ZnSc2SnO6 [#146] by MACE-MPA-0 (machine-learned potential) → atomic volume 12.0 A^3/atom
L12 VRh3, (001) plane strained biaxially by -0.8% by HSE → average v_F 7.396 10⁵ m/s
Mg5Ni6Al [#71] by MACE-MPA-0 (machine-learned potential) → bulk modulus B 93 GPa
Hf2Pt2S3Se5 [#156], at 2 GPa by r2SCAN+rVV10 → theoretical lowest direct bandgap 1.047 eV
CaAgAs [#189] by r²SCAN → theoretical band-gap energy 0.00 eV
InGaAlSb3 [#8], uniaxial strain ∥ [001]: +1.5% by MS-PBEl → theoretical band-gap energy 0.39 eV
Sn2PtS6 [#12], (001) plane strained biaxially by -1.5% by r2SCAN+D3(BJ) → theoretical band-gap energy 1.56 eV
Sc5Ag4Al [#123] by GGA-PBEsol → polycrystalline shear modulus in the Voigt-Reuss-Hill approximation 36.98 GPa, Hill-averaged Young's modulus 97.55 GPa, elastic stiffness c11 117.0 GPa, elastic stiffness c12 75.51 GPa, elastic stiffness c13 76.75 GPa, elastic stiffness c33 115.6 GPa
Hf2TaPtS8 [#156] by HSE → density of electronic states g(E) within roughly 0.4 eV on either side of the Fermi level 0.169 states/eV per atom
Ti4SnS10 [C2/m], +3.6% biaxial strain in the (001) plane, other dimensions held by rev-vdW-DF2 (remark: doubtful: the gap is so narrow that the bands may be inverted) → conduction-band effective mass 0.74 m₀
Ga4NAs3 [#8] by MS0 → density of electronic states g(E) within roughly 0.2 eV on either side of the Fermi level 0.034 states/eV per atom
Li2CuBiS4 [#7] by GGA-PBEsol (remark: doubtful: the gap is so narrow that the bands may be crossed or inverted) → theoretical lowest direct bandgap 0.078 eV